When an O atom (bonded to 3 In and 1 Zn; 3.10 Å from the defect) at an O vacancy with one H 2.2 Å away (charge -1; as H on metal; the missing O was bonded to 1 In and 2 Ga; the metals nearest to the vacant site are Ga at 1.0 Å, Ga at 1.8 Å, In at 2.7 Å, In at 3.0 Å and Zn at 3.4 Å) in amorphous In-Ga-Zn oxide (In:Ga:Zn = 2:1:1) is calculated with r²SCAN (remark: such values missed their lab check; a learned potential made the glass; metals trap two of the electrons, and in HSE06 such forms are almost never as stable as charge +1), the ¹⁷O NMR quadrupolar coupling parameter C_Q is 1.36 MHz and the η (EFG) is 0.89. When an O atom (bonded to 4 Zn at 1.88 to 2.08 Å) (the lower in coupling of 2 such) in amorphous gallium zinc oxide with an atomic Ga:Zn ratio of 1:5 (defect-free, quenched sample 4) is calculated with HSE06 on r²SCAN geometries (remark: such values missed their lab check; a learned potential made the glass), the ¹⁷O NMR quadrupolar coupling parameter C_Q is 2.82 MHz. When an O atom (bonded to 3 In and 1 Zn; 3.63 Å from the defect) at an O vacancy (charge 0; the missing O was bonded to 3 In and 1 Zn; nearest metals In at 1.7 Å, In at 2.2 Å, Zn at 2.3 Å, In at 2.7 Å and Zn at 3.4 Å) in amorphous indium zinc oxide with an atomic In:Zn ratio of 2:1 is calculated with LAK on r²SCAN geometries (remark: such values missed their lab check; a learned potential made the glass; it may ionize in a larger cell), the ¹⁷O NMR quadrupolar coupling parameter C_Q is 3.49 MHz. When an O atom (bonded to 3 In and 1 Zn; 2.69 Å from the defect) at an O vacancy with one H 3.4 Å away (charge -1; as H on metal; the missing O was bonded to 3 In and 1 Zn; the metals nearest to the vacant site are In at 1.7 Å, In at 2.0 Å, In at 2.4 Å, In at 2.5 Å and Zn at 3.7 Å) in amorphous indium zinc oxide with an atomic In:Zn ratio of 5:1 is calculated with LAK on r²SCAN geometries (remark: such values missed their lab check; a learned potential made the glass; the structure isn't a minimum in HSE06; it may ionize in a larger cell; metals trap two of the electrons, and in HSE06 such forms are almost never as stable as charge +1), the ¹⁷O NMR quadrupolar coupling parameter C_Q is -1.59 MHz. We ran r²SCAN on an O atom (neighbours Ga at 1.88 Å (which has 4 O), Ga at 1.88 Å (5 O), In at 2.20 Å (5 O); 2.26 Å from the defect) at an O vacancy (charge +2; the missing O was bonded to 2 In and 2 Ga; nearest metals In at 2.0 Å, Ga at 2.3 Å, Ga at 2.4 Å, In at 2.5 Å and In at 3.5 Å) in amorphous In-Ga oxide (In:Ga = 1:2) (remark: such values missed their lab check; a learned potential made the glass) and found that its ¹⁷O NMR quadrupolar coupling parameter C_Q is 2.94 MHz and its η (EFG) is 0.62. When an O atom (bonded to 4 Zn; 3.26 Å from the defect) at an O vacancy holding two H (charge +2; as one H on metal and a hydroxyl; the missing O was bonded to 4 Zn; nearest metals Zn at 1.8 Å, Zn at 2.1 Å, Zn at 2.7 Å, Zn at 2.9 Å and Ga at 3.5 Å) in amorphous phase of In-Ga-Zn-O with 1:3:6 cation stoichiometry is calculated with HSE06 on r²SCAN geometries (remark: such values missed their lab check; a learned potential made the glass), the ¹⁷O NMR quadrupolar coupling parameter C_Q is 1.81 MHz. We ran r²SCAN on an O atom (bonded to 3 In and 1 Ga at 1.82 to 2.46 Å) in amorphous In-Ga-Zn oxide (In:Ga:Zn = 10:1:1) (defect-free, quenched sample 6) (remark: such values missed their lab check; a learned potential made the glass; the sign means little, as η is near 1) and found that its ¹⁷O NMR quadrupolar coupling parameter C_Q is -2.87 MHz and its η (EFG) is 0.93. When an O atom (bonded to 3 In and 2 Zn; to 3 In and 1 Zn without the defect; 3.96 Å from the defect) at an O vacancy holding one H (charge -1; as H on metal; the missing O was bonded to 1 In, 2 Ga and 1 Zn; nearest metals Ga at 1.8 Å, In at 1.9 Å, Ga at 2.3 Å, Zn at 2.3 Å and Ga at 3.5 Å) in amorphous phase of In-Ga-Zn-O with 3:2:1 cation stoichiometry is calculated with r²SCAN (remark: such values missed their lab check; a learned potential made the glass; metals trap two of the electrons, and in HSE06 such forms are almost never as stable as charge +1), the ¹⁷O NMR quadrupolar coupling parameter C_Q is 1.61 MHz and the η (EFG) is 0.29. We ran r²SCAN on an O atom (bonded to 1 In and 2 Ga; 3.99 Å from the defect) at an O vacancy (charge +2; the missing O was bonded to 1 In and 2 Ga; nearest metals In at 1.9 Å, Ga at 2.0 Å, Ga at 2.6 Å, Ga at 2.7 Å and In at 3.3 Å) in amorphous indium gallium oxide with an atomic In:Ga ratio of 1:5 (remark: such values missed their lab check; a learned potential made the glass; includes a lasting rearrangement of the glass) and found that its ¹⁷O NMR quadrupolar coupling parameter C_Q is 6.06 MHz and its η (EFG) is 0.24. We ran LAK on r²SCAN geometries on an O atom (bonded to 1 In and 3 Ga; 2.97 Å from the defect) at an O vacancy holding one H (charge +1; as H on metal; the missing O was bonded to 1 In, 1 Ga and 2 Zn; nearest metals Zn at 1.9 Å, Zn at 2.0 Å, Ga at 2.1 Å, In at 2.4 Å and In at 3.3 Å) in amorphous phase of In-Ga-Zn-O with 2:3:1 cation stoichiometry (remark: such values missed their lab check; a learned potential made the glass) and found that its ¹⁷O NMR quadrupolar coupling parameter C_Q is 2.93 MHz. When an O atom (bonded to 3 Ga at 1.86 to 1.90 Å) (the 3rd highest in coupling of 3 such) in amorphous gallium zinc oxide with an atomic Ga:Zn ratio of 5:1 (defect-free, quenched sample 7) is calculated with r²SCAN (remark: such values missed their lab check; a learned potential made the glass), the ¹⁷O NMR quadrupolar coupling parameter C_Q is 5.61 MHz and the η (EFG) is 0.06. We ran LAK on r²SCAN geometries on an O atom (bonded to 3 Ga; 2.55 Å from the defect) at an O vacancy (charge +2; the missing O was bonded to 4 Ga; nearest metals Ga at 2.1 Å, Ga at 2.1 Å, Ga at 2.3 Å, Ga at 2.4 Å and Ga at 3.1 Å) in a-Ga2O3 (remark: such values missed their lab check; a learned potential made the glass) and found that its ¹⁷O NMR quadrupolar coupling parameter C_Q is 5.12 MHz. When an O atom (bonded to 1 In, 1 Ga and 1 Zn; to 1 In, 1 Ga and 2 Zn without the defect; 2.48 Å from the defect) at an O vacancy (charge 0; the missing O was bonded to 2 In and 2 Zn; nearest metals Zn at 1.4 Å, In at 1.8 Å, Zn at 2.3 Å, In at 3.1 Å and Zn at 3.2 Å) in amorphous phase of In-Ga-Zn-O with 1:3:2 cation stoichiometry is calculated with r²SCAN (remark: such values missed their lab check; a learned potential made the glass; the sign means little, as η is near 1), the ¹⁷O NMR quadrupolar coupling parameter C_Q is -3.77 MHz and the η (EFG) is 0.99. When an O atom (bonded to 2 In, 1 Ga and 1 Zn at 1.82 to 2.40 Å) in amorphous In-Ga-Zn oxide (In:Ga:Zn = 2:1:2) (defect-free, quenched sample 7) is calculated with HSE06 on r²SCAN geometries (remark: such values missed their lab check; a learned potential made the glass), the ¹⁷O NMR quadrupolar coupling parameter C_Q is -3.34 MHz. We ran r²SCAN on an O atom (bonded to 1 In and 3 Ga; 3.03 Å from the defect) at an O vacancy holding one H (charge +1; as H on metal; the missing O was bonded to 1 In and 2 Ga; nearest metals Ga at 2.1 Å, In at 2.5 Å, Ga at 2.6 Å, Ga at 3.2 Å and Ga at 3.4 Å) in amorphous In-Ga-Zn oxide (In:Ga:Zn = 1:4:1) (remark: such values missed their lab check; a learned potential made the glass) and found that its ¹⁷O NMR quadrupolar coupling parameter C_Q is 2.53 MHz and its η (EFG) is 0.44. When an O atom (bonded to 3 Ga at 1.86 to 1.90 Å) (the lower in coupling of 2 such) in amorphous gallium zinc oxide with an atomic Ga:Zn ratio of 2:1 (defect-free, quenched sample 6) is calculated with HSE06 on r²SCAN geometries (remark: such values missed their lab check; a learned potential made the glass), the ¹⁷O NMR quadrupolar coupling parameter C_Q is 5.56 MHz. We ran r²SCAN on an O atom (bonded to 3 In and 1 Zn at 1.94 to 2.55 Å) in amorphous In-Zn oxide (In:Zn = 1:5) (defect-free, quenched sample 3) (remark: such values missed their lab check; a learned potential made the glass) and found that its ¹⁷O NMR quadrupolar coupling parameter C_Q is 3.18 MHz and its η (EFG) is 0.34. We ran r²SCAN on an O atom (bonded to 3 In at 2.11 to 2.19 Å) (the higher in coupling of 2 such) in a-In2O3 (defect-free, quenched sample 7) (remark: such values missed their lab check; a learned potential made the glass) and found that its ¹⁷O NMR quadrupolar coupling parameter C_Q is 4.69 MHz and its η (EFG) is 0.25. We ran r²SCAN on an O atom (bonded to 2 Ga and 1 Zn; 2.89 Å from the defect) at an O vacancy (charge 0; the missing O was bonded to 1 Ga and 3 Zn; nearest metals Zn at 1.6 Å, Ga at 1.6 Å, Zn at 1.8 Å, Ga at 3.0 Å and Zn at 3.0 Å) in amorphous gallium zinc oxide with an atomic Ga:Zn ratio of 1:1 (remark: such values missed their lab check; a learned potential made the glass) and found that its ¹⁷O NMR quadrupolar coupling parameter C_Q is 5.07 MHz and its η (EFG) is 0.51. We ran HSE06 on r²SCAN geometries on an O atom (bonded to 2 In and 2 Zn; 3.07 Å from the defect) at an O vacancy with one H 3.7 Å away (charge +1; as H on metal; the missing O was bonded to 3 In and 1 Zn; the metals nearest to the vacant site are Zn at 1.6 Å, In at 2.1 Å, In at 2.6 Å, Zn at 3.0 Å and In at 3.0 Å) in amorphous phase of In-Ga-Zn-O with 5:1:3 cation stoichiometry (remark: such values missed their lab check; a learned potential made the glass) and found that its ¹⁷O NMR quadrupolar coupling parameter C_Q is -2.66 MHz. When an O atom (bonded to 2 In and 2 Zn at 2.01 to 2.17 Å) in amorphous indium zinc oxide with an atomic In:Zn ratio of 1:2 (defect-free, quenched sample 6) is calculated with r²SCAN (remark: such values missed their lab check; a learned potential made the glass), the ¹⁷O NMR quadrupolar coupling parameter C_Q is -1.22 MHz and the η (EFG) is 0.49. We ran r²SCAN on an O atom (bonded to 2 In, 1 Ga and 1 Zn; 2.94 Å from the defect) at an O vacancy holding two H (charge 0; as two H on metals; the missing O was bonded to 1 In, 1 Ga and 2 Zn; nearest metals In at 2.1 Å, Zn at 2.1 Å, Zn at 2.1 Å, Ga at 2.5 Å and Zn at 3.4 Å) in amorphous phase of In-Ga-Zn-O with 1:1:2 cation stoichiometry (remark: such values missed their lab check; a learned potential made the glass) and found that its ¹⁷O NMR quadrupolar coupling parameter C_Q is 3.64 MHz and its η (EFG) is 0.42. When an O atom (bonded to 2 In and 1 Ga at 1.86 to 2.12 Å) in amorphous In-Ga oxide (In:Ga = 3:1) (defect-free, quenched sample 7) is calculated with r²SCAN (remark: such values missed their lab check; a learned potential made the glass), the ¹⁷O NMR quadrupolar coupling parameter C_Q is 6.45 MHz and the η (EFG) is 0.39. When an O atom (bonded to 3 In and 1 Zn; 2.87 Å from the defect) at an O vacancy (charge 0; the missing O was bonded to 3 In and 1 Zn; nearest metals In at 1.7 Å, Zn at 1.9 Å, In at 2.5 Å, In at 2.6 Å and In at 3.2 Å) in amorphous phase of In-Ga-Zn-O with 2:1:3 cation stoichiometry is calculated with HSE06 on r²SCAN geometries (remark: such values missed their lab check; a learned potential made the glass; includes a lasting rearrangement of the glass; the sign means little, as η is near 1), the ¹⁷O NMR quadrupolar coupling parameter C_Q is -2.57 MHz.